DFT results

2×1-reconstructed clean Si(001), reaction GeH4(g) → GeH3* + H* (dissociative adsorption) at neighbouring atoms of two dimers in one row (bare Ge and bare Ge), 2.36 nm² surface cell; transition-state theory on HSE06-D3(BJ)//r²SCAN+rVV10 (remark: r2SCAN+rVV10 missed its lab check on barriers; a state with two lone dangling bonds may have a lower, spin-polarized form); log10 of the rate constant of crossing the barrier in s⁻¹ (from the adsorbed state, 800 °C) 9.0; log10 of the rate constant of crossing the barrier in s⁻¹ (from the adsorbed state, 1000 °C) 9.4
α-cristobalite SiO2(101) with 4.9 Q3 silanols (single Si-OH) per nm², reaction O-Hf(C5H5)(NMe2)2* + NH3 → O-Hf(C5H5)(NH2)(NMe2)* + HNMe2 (co-reactant's ligand exchange; following O-H* + HfCp(NMe2)3 → O-Hf(C5H5)(NMe2)2* + HNMe2; the grafted Hf is bonded to one O of the surface), 1.63 nm² surface cell; transition-state theory on r²SCAN+rVV10 (remark: this method missed its lab check on barriers; a higher saddle may lie on the way; a lower path may exist); log10 of the rate constant of crossing the barrier in s⁻¹ (from the adsorbed state, 300 °C) 3.2; log10 of the rate constant of crossing the barrier in s⁻¹ (from the adsorbed state, 400 °C) 4.5
otherwise clean Si(001)-2×1, reaction CH2* → CH* + H* (decomposition of an adsorbed fragment; the group's H moves to a surface Si atom that is bonded to its site) bridging neighbouring atoms of two dimers in one row (Si and Si), 2.36 nm² cell; transition-state theory on HSE06-D3(BJ)//r²SCAN+rVV10 (remark: r2SCAN+rVV10 missed its lab check on barriers; a state with two lone dangling bonds may have a lower, spin-polarized form); log10 of the rate constant of crossing the barrier in s⁻¹ (400 °C) -2.6; log10 of the rate constant of crossing the barrier in s⁻¹ (600 °C) 1.1; log10 of the rate constant of crossing the barrier in s⁻¹ (800 °C) 3.4; log10 of the rate constant of crossing the barrier in s⁻¹ (1000 °C) 5.0